Calculated properties

Ga₂InScO₆ in R3, #146 was studied in GGA-PBEsol, where its volume equals 11 Å³ per atom.